Calculated properties

r²SCAN run on monoclinic KAu(NO3)4 in P21/c finished: vibrational free energy (50 K) = 99 meV/atom, vibrational free energy (100 K) = 96 meV/atom, vibrational free energy (200 K) = 81 meV/atom, vibrational free energy (298 K) = 61 meV/atom, vibrational free energy (600 K) = -33 meV/atom, vibrational free energy (1000 K) = -206 meV/atom